DFT results

HfO2 (hafnium dioxide) in Pca2_1, H-for-O substitution, lattice site of multiplicity 4 and Wyckoff letter a, bonded to 4 Hf and 3 O, bond lengths averaging 2.33 Å / r2SCAN with HSE06 band edges (remark: the carriers may be the host's own; the host's gap may be too narrow; the carriers probably lie mostly on the host's atoms; this method missed its lab check) / (+/-) transition level above the valence band 4.90 eV / (+/-) transition level below the conduction band 1.19 eV
zinc-blende AlAs in F-43m, Cr on Al's site / r2SCAN with HSE06 band edges (remark: less sure for a partly filled d or f shell; this method missed its lab check) / (+/0) donor level above the valence band 0.56 eV / (+/0) donor level below the conduction band 1.53 eV / (0/-) acceptor level above the valence band 1.32 eV / (0/-) acceptor level below the conduction band 0.77 eV
molybdenite (molybdenum(IV) sulfide) in P6_3/mmc, Sn-for-S substitution / hybrid DFT (HSE06) / (0/-) acceptor level above the valence band 0.63 eV / (0/-) acceptor level below the conduction band 0.82 eV / (-/2-) double acceptor level above the valence band 1.03 eV / (-/2-) double acceptor level below the conduction band 0.42 eV
InGaZnO4 in P2/m, S on O's site, with its cations ordered, on the O site with 2 Ga + 2 Zn neighbours at a mean 1.99 Å, net spin 1 μB at charge +3 and 0 μB at charge +2, in a metastable form at charge +3 / DD-r2SCAN (remark: one charge is never the lowest (negative U); an unsure charge correction) / (3+/2+) triple donor level above the valence band 0.65 eV / (3+/2+) triple donor level below the conduction band 3.44 eV
CaF2 (calcium difluoride) in Fm-3m, B-for-Ca substitution / DD-RSH-CAM (remark: a lower state may be missing; an unsure finite-size correction; the host's gap may be too wide; this method missed its lab check) / (3-/5-) transition level above the valence band 12.77 eV / (3-/5-) transition level below the conduction band 0.57 eV
HfZrO4 in P21, C on Zr's site, an ordered alloy / r2SCAN with HSE06 band edges (remark: an unsure finite-size correction; the carriers may be the host's own; a charge may not be stable; the host's gap may be too narrow) / (3-/4-) transition level above the valence band 5.31 eV / (3-/4-) transition level below the conduction band 0.39 eV
diamond cubic elemental silicon in Fd-3m, substitutional Ir dopant / hybrid DFT (HSE06) (remark: not converged with the cell's size; spin-orbit coupling matters here, and is left out; less sure for a partly filled d or f shell) / (0/-) acceptor level above the valence band 0.95 eV / (0/-) acceptor level below the conduction band 0.19 eV; vs observed: Si (Fd-3m): defect level below the conduction band = 0.24 eV (for Ir, acceptor, substitutional, DLTS)
O_i in a-In-Ga-Zn-O (In:Ga:Zn = 4:1:1), mean across sites / DFT (r2SCAN) (remark: a learned potential made the glass; not checked against measurements, and a related check on crystals missed) / (0/2-) transition level above the valence band 0.63 eV